| Crystal | Symmetry | Case | Theory | Remark | Phonon resistivity ρph perpendicular to c at T = 300 K [μΩ·cm] | 300 K lattice-scattering resistivity along c [μΩ·cm] | Electron-phonon mass enhancement parameter λ | Electron mean free path at 300 K [nm] | expt. |
|---|---|---|---|---|---|---|---|---|---|
| Ti4VIr3 | I4/mmm | - | r2SCAN meta-GGA | - | 31.07 | 43.69 | 0.202 | 11.17 | - |
| ZrMo2N3 | P-6m2 | on the lattice of ZrNb2N3 | r2SCAN meta-GGA | doubtful | 52.27 | 580.9 | 0.903 | 2.243 | - |
| rhombohedral Sc3C | R-3c, rhombohedral | - | r2SCAN meta-GGA | doubtful | 354.4 | 262.0 | 0.719 | 0.820 | - |
| hexagonal ScTe | P-6m2, hexagonal | - | r2SCAN meta-GGA | - | 58.03 | 71.48 | 0.623 | 2.289 | - |
| Cu | - | +2% strain along [001], no Poisson relaxation | DFT (PBEsol) | - | 1.751 | 1.741 | 0.125 | 39.13 | unstrained Cu (Fm-3m): resistivity 1.724 μΩ cm (293 K, drawn), resistivity 1.67 μΩ cm (pure copper), electron–phonon coupling constant 0.08 (femtosecond pump-probe reflectivity) |
| trigonal Ta4Si2CN | P-3m1, trigonal | - | r2SCAN meta-GGA | - | 36.71 | 32.27 | 0.615 | 5.292 | - |
| tetragonal PtAg2BaSi | I4mm, tetragonal | - | r2SCAN meta-GGA | - | 58.69 | 64.49 | 0.854 | 3.439 | - |
| tetragonal NiCaSiGe2 | I4mm, tetragonal | cell parameters taken from CaPtSiGe2 | DFT (PBEsol) | - | 19.93 | 29.06 | 0.481 | 7.016 | - |
| hexagonal AlTiC2 | P-6m2, hexagonal | - | DFT (PBEsol) | - | 69.82 | 21.89 | 0.929 | 2.380 | - |
| tetragonal W5V3 | P4/mmm, tetragonal | cell parameters taken from Ta3W5 | DFT (PBEsol) | - | 7.109 | 9.709 | 0.255 | 12.72 | - |
| tetragonal Al4InRhY | P4/mmm, tetragonal | - | r2SCAN meta-GGA | - | 9.976 | 23.32 | 0.235 | 15.74 | - |
| PdNi2Sn | P4/mmm | - | DFT (PBEsol) | doubtful | 39.97 | 34.70 | 0.094 | 12.96 | - |
| tetragonal InLa2CaN | P4/mmm, tetragonal | cell parameters taken from SrLa2InN | DFT (PBEsol) | - | 90.94 | 90.44 | 0.427 | 3.764 | - |
| trigonal Ti4Si2CN | P-3m1, trigonal | - | r2SCAN meta-GGA | - | 13.27 | 31.22 | 0.361 | 7.588 | - |
| hexagonal Cu6LiGe | P-6m2, hexagonal | cell parameters taken from PdCu6Ge | r2SCAN meta-GGA | - | 13.20 | 7.880 | 0.365 | 11.79 | - |
| rhombohedral Zr3O | R-3c, rhombohedral | cell parameters taken from Zr3N | r2SCAN meta-GGA | doubtful | 86.19 | 36.55 | 0.220 | 6.108 | - |